{"formula": "CuRh3", "sg": "P4/mmm, No. 123", "case": "constrained to the IrRh3 lattice", "xc": "DFT (LDA)", "density of states within about 0.2 eV of the Fermi level [states/eV per atom]": 1.139, "mean Fermi velocity [10⁵ m/s]": 3.550}
{"formula": "WRu3Al2", "sg": "P4/mmm", "case": "-2% biaxial strain in the (100) plane", "xc": "DFT (r2SCAN)", "density of states within about 0.2 eV of the Fermi level [states/eV per atom]": 0.432, "mean in-plane stress, positive in tension [GPa]": -7.692}